compound, symmetry, theory, remark, enthalpy of mixing ΔH_mix with respect to pure Im3̄m tungsten and Im3̄m indium [meV atom⁻¹]
W₃In, "Fm3̄m, #225", DFT (PBE), doubtful: the cell and its end members may not have kept one structure, 593.5